Calculated properties

Calculations on C14H20O5 (P21) with r2SCAN+rVV10 yield a hole effective mass along the b axis of 17 m0.